Computed values

When W substituting for Si at the (110) twin boundary in MnP-type NiSi (one solute atom per 0.68 nm²) is calculated with PBEsol (remark: not checked against measurements), the lowest segregation energy, referenced to a substitutional site in bulk NiSi (negative values favour segregation) is -1.33 eV.

We ran r²SCAN+rVV10 on Ni substituting for Si at the coincidence interface of Pnma NiSi(010) with two sheets of graphene (substituting for Si 1.4 Å from the interface plane, one antisite atom per 1.13 nm², matched at 4:21 surface cells, rotated by 12.6°, graphene strained by 2.4% and 1%) (remark: not checked against measurements; an idealized interface, with no sites tried inside the graphene) and found that its energy of the segregated solute minus that of the solute on a substitutional site in bulk NiSi is -1.32 eV.